First-principles data

Compound & Space group & Case & Theory & Remark & Result \\
\hline
quartz (SiO$_2$) & P3$_2$21, #154 & defect pair of silicon-site gallium and a sodium interstitial (Ga$_\text{Si}$–Na$_\text{i}$), charge state 0 & r²SCAN & such values missed their lab check & initial-state Si 2p core-level shift ΔE$_B$ with respect to the perfect crystal for the atom at 4.1 Å from the defect centre 0.42 eV; initial-state Si 2p core-level shift ΔE$_B$ with respect to the perfect crystal for the atom at 4.2 Å from the defect centre 0.43 eV \\
4H-SiC & - & defect pair of carbon-site sulfur and a fluorine interstitial (S$_\text{C}$–F$_\text{i}$), 4H polytype, +1 charge state, C site with 4 Si neighbors at 1.88–1.90 Å & r²SCAN & such values missed their lab check; the frozen core may make Si's shifts 10 to 20% too large & initial-state Si 2p core-level shift ΔE$_B$ with respect to the perfect crystal for the atom at 1.8 Å from the defect centre 1.13 eV; Si 2p core-electron binding energy shift ΔCEBE referenced to defect-free bulk (initial-state model, mean of 2 atoms at a distance of 2.2 Å from the defect centre) 1.02 eV; Si 2p core-electron binding energy shift ΔCEBE referenced to defect-free bulk (initial-state model, mean of 2 atoms at a distance of 2.8 Å from the defect centre) 0.56 eV; initial-state Si 2p core-level shift ΔE$_B$ with respect to the perfect crystal for the atom at 3.0 Å from the defect centre 0.46 eV; initial-state Si 2p core-level shift ΔE$_B$ with respect to the perfect crystal for the atom at 3.2 Å from the defect centre 0.88 eV \\
β-Si$_3$N$_4$ & - & defect pair of silicon-site germanium and silicon-site hafnium (GeSi–HfSi), charge state -2 & r²SCAN & such values missed their lab check & initial-state Si 2p core-level shift ΔE$_B$ with respect to the perfect crystal for the atom at 4.0 Å from the defect centre -1.03 eV; initial-state Si 2p core-level shift ΔE$_B$ with respect to the perfect crystal for the atom at 4.1 Å from the defect centre -1.57 eV; initial-state Si 2p core-level shift ΔE$_B$ with respect to the perfect crystal for the atom at 4.6 Å from the defect centre -1.52 eV \\
orthorhombic Si$_2$N$_2$O & Cmc2$_1$, #36 & defect pair of silicon-site boron and nitrogen-site carbon (BSi–CN), charge state 0 & r²SCAN & such values missed their lab check; the frozen core may make Si's shifts 10 to 20% too large & Si 2p core-electron binding energy shift ΔCEBE referenced to defect-free bulk (initial-state model, mean of 2 atoms at a distance of 2.4 Å from the defect centre) -0.06 eV; initial-state Si 2p core-level shift ΔE$_B$ with respect to the perfect crystal for the atom at 2.9 Å from the defect centre -0.10 eV; initial-state Si 2p core-level shift ΔE$_B$ with respect to the perfect crystal for the atom at 3.0 Å from the defect centre -0.10 eV; Si 2p core-electron binding energy shift ΔCEBE referenced to defect-free bulk (initial-state model, mean of 2 atoms at a distance of 3.5 Å from the defect centre) -0.31 eV \\